Calculations on a sheet of NbSn2S6 (C2/m) (1-layer slab) with PET-MAD-S 1.6 (machine-learned potential) (remark: doubtful: it includes the strain energy of another functional's geometry) yield an E_form of -0.7 eV per atom.
With PBEsol, we obtain for Ti2VNb2Cr2 (C2/m) a theoretical Eg of 0.0 eV.